Cu4 Ni2 Y1 (I4/mmm), (101) surface plane, 3.8 Å thick
functional: DFT (PBEsol)
surface energy: 2.0 J/m²

Ag3 Hf3 Hg2 Mg1 Ti3 (Cmm2)
functional: MACE-MPA-0 (machine-learned potential)
volume: 20 Å³ per atom

Ba2Au3Sn4Ge (P-4m2), neutral Sn vacancy (site 1 of 3), 30-atom cell
functional: r2SCAN meta-GGA
density of states within about 0.4 eV of the Fermi level: 0.373 states/eV per atom

Ge4 Ir1 (P3_121), Sb-on-Ir substitution (Sb_Ir), 1 in every 6 substituted
functional: r2SCAN+SOC
remark: doubtful: it includes the strain energy of another functional's geometry
substitution energy: 3.7 eV

CaZnAsH (R-3m), neutral Ca interstitial, 56-atom cell
functional: HSE06 hybrid DFT
remark: doubtful: the k-mesh, or the interpolation on it, may be too coarse
calculated widest gap near the Fermi level: 1.414 eV
net spin moment of the cell: 2 μB
largest spin moment on one atom: 0.139 μB

Fe3Pt2Pd (P2/m)
functional: EAM (force field)
shear modulus (Hill average): 58.64 GPa
Young's modulus (Hill average): 160.4 GPa
Poisson's ratio (Hill average): 0.367
longitudinal speed of sound in a polycrystal: 4.436 km/s
transverse speed of sound in a polycrystal: 2.032 km/s
elastic Debye temperature: 290.4 K

ordered Zr0.5Ti1.5CS (P3m1), (11-20) surface plane, 4.8 Å thick
functional: DFT-LDA
density of states within about 0.2 eV of the Fermi level: 0.499 states/eV per atom

As1 Ir1 Te1 (P2_13), O-on-As substitution (O_As), 1 in every 8 substituted
functional: TASK
remark: doubtful: the moment doesn't fit the electron count, so bands are partly filled on this k-mesh
calculated widest gap near the Fermi level: 0.301 eV
calculated gap between filled and empty levels: 0.000 eV